rev-vdW-DF2 predicts that B2O3 [R-3c] (+2% biaxial strain in the (0001) plane) (remark: doubtful) has an orientationally averaged effective hole mass (harmonic average) of 2.021 mₑ.